Computed values

When interstitial H next to interstitial H in rhombohedral LaAlO3 (space group R-3c) (charge +2, Ci symmetry, atom: one of the defect's two H, with 1 O and 2 La as neighbours) is calculated with r²SCAN, the on-site force constant (stiffest axis, with all other atoms held) is 40.7 eV/Å², the on-site force constant (middle axis, with all other atoms held) is 4.75 eV/Å², the on-site force constant (softest axis, with all other atoms held) is 1.85 eV/Å² and the harmonic zero-point energy with H less that with D is 90 meV.
When a Ga atom (bonded to 3 N at 1.88 to 1.89 Å and 1 F at 2.19 Å; bonded to the added F; 0.9 Å into the GaN from the interface at the Ga face (0001) of GaN) at an N vacancy with added F (charge +2; 1.6 Å into the GaN from the interface at the Ga face (0001) of GaN) in a stack of pseudomorphic Al0.25Ga0.75N on GaN(0001) is calculated with r²SCAN ΔSCF on HSE06 geometries (remark: atoms' shifts narrowly missed their lab check; one small model of the interface; the alloy is an ordered stand-in), the core-level Ga 2p binding-energy shift (relative to the mean line inside the GaN without the defect) is 1.60 eV.
When the Ti_{B} defect in boron nitride (space group F4̄3m, no. 216) (net spin 1 μB at charge 0 and 2 μB at charge -1) is calculated with HISS, the mass-weighted displacement ΔQ between the charge states (0/-1) is 0.48 amu^½ Å and the largest displacement of an atom between the charge states (0/-1) is 0.05 Å.
We ran r²SCAN ΔSCF on r²SCAN+rVV10 geometries on a surface Ru atom (bonded to 9 Ru, and to N of the adsorbate; 1.1 Å below the adsorbate-free surface's top heavy atom) beside reacted SiH3(NEt2) (split into C4H11NSi (on O and Ru) and 2 × H (on Ru)) on (2×2)-O/Ru(0001) (0.25 ML, hcp hollow) (coverage 0.99 per nm²) (remark: its lab check passed, but had no case like this; other products may be lower) and found that its core-level Ru 3d5/2 binding energy (from the Fermi level, calibrated to one measured line) is 279.95 eV, its core-level Ru 3d5/2 binding-energy shift (relative to the substrate's own line) is -0.05 eV, its initial-state part of the Ru 3d5/2 shift (relative to the substrate's own line) is -0.05 eV and its final-state (screening) part of the Ru 3d5/2 shift (relative to the substrate's own line) is 0.00 eV.
When a C atom (bonded to 2 H and 2 C; one of 2 alike) of intact adsorbed trimethyl(pyrrolidino)silane on bare Cu(111) (coverage 0.67 per nm²) is calculated with PBEsol ΔSCF on r²SCAN+rVV10 geometries (remark: not checked against measurements), the core-level C 1s binding-energy shift (relative to C bonded to 2 H and 2 C in gaseous SiMe3(NC4H8), after adding the adsorbate-free surface's work function) is -0.87 eV.
We ran r²SCAN+rVV10 on the band of the Si-H stretch of SiH bonded to three C (5 modes per cell) at the reacting site before the step Si-H* + Hf(NMe2)4 → Si-Hf(NMe2)3* + HNMe2 on 4H-SiC(0001) slab with one H adsorbed on every first-layer Si atom (1.0 nm² cell) (remark: not checked against measurements) and found that its infrared intensity (per cell, field normal to the surface) is 84 km/mol.
When c-[C(CHCH)CHCHCHCH]* → CHCHCHCHCCHCH* on Rh(100) is calculated with optB88-vdW//rev-vdW-DF2 (remark: the same calculation in rev-vdW-DF2 missed its lab check), the activation barrier from the adsorbed reactant is 1.08 eV.
We ran PBEsol on HSE06 geometries on the Cl_{O}-C_{O} associate in m-zirconia (charge -2, spin 1/2, on the O site with 4 Zr at a mean 2.21 Å and the O site with 3 Zr at a mean 2.09 Å, about C1 symmetry, nucleus: Zr with 6 O at 2.11 to 2.28 Å and 1 Cl at 2.41 Å, with the most spin) (remark: not checked against measurements) and found that its quadrupole coupling eQVzz/h of ⁹¹Zr is -22.1 MHz.